Crystal & Case & Theory & Energy relative to the R3m structure [meV/atom] \\
\hline
2H-silicon carbide & started as wurtzite & MEAM (force field) & 4.74 \\